Simulation summary

Calculations on Ir interstitial in a-SiOCN with 11% H (charge -1, mean over cells' lowest sites) with DFT-r2SCAN (remark: this method missed its lab check; the glass is a bond-switching model) yield a NN distance around Ir of 1.89 angstrom.